Calculated properties

r²SCAN predicts that NaAsS2 (#14) (absolute temperature 300 K) has a lattice thermal conductivity of 2.0 W/(m K), an isotopically pure lattice thermal conductivity of 2.0 W/(m K), a lattice thermal conductivity in 100 nm grains of 1.6 W/(m K), a lattice thermal diffusivity of 1.2 mm²/s, an isochoric heat capacity of 1.61 MJ/(m³ K) and a heat capacity weighted anharmonic linewidth percent of frequency of 3.2.